First-principles data

Formula & Space group & Functional & Remark & Result \\
\hline
trigonal Ta2WMoC4 & P3m1 & MS-PBEl & doubtful: it includes the strain energy of another functional's geometry & E_form -0.06 eV/atom \\
tetragonal BaMn2NAs & I4mm & DFT (r2SCAN) & - & electronic DOS in a window of about ±0.2 eV centered on the Fermi energy 0.527 states/eV per atom; DOS spin polarization near E_F 15.14 %; highest spin moment of any atom 1.807 Bohr magnetons \\
tetragonal In3Au4Zn & P4/mmm & GAM & - & E_form -0.11 eV/atom \\
TaPdZn2 & P4/mmm & DFT (PBEsol) & - & lowest zone-center optical phonon frequency (negative if imaginary) 108.2 cm-1; ab-plane electron-phonon resistivity at 300 K 12.96 μΩ·cm; ρ_ph(300 K) along c 19.66 μΩ·cm; electron-phonon interaction constant lambda 0.392; conduction-electron mean free path at 300 K 9.375 nm \\
tetragonal SbSeO & I4/mmm & hybrid DFT (HSE06) & - & calculated band gap 0.50 eV \\
Li2AuCu3 & P4/mmm & DFT (r2SCAN) & - & density 8.393 g/cm³; nearest-neighbor distance averaged over all atoms 2.569 Å; lattice parameter a 3.147 Å; lattice constant c 8.023 Å; average of the 14 shortest interatomic distances from the Li site 2.750 Å \\
MgTiF6 & Fm-3m & DD-r²SCANH & - & calculated band gap 10.65 eV \\
tetragonal Ba2AuSb & P4/mmm & DFT (PBEsol) & - & B_0 36 GPa \\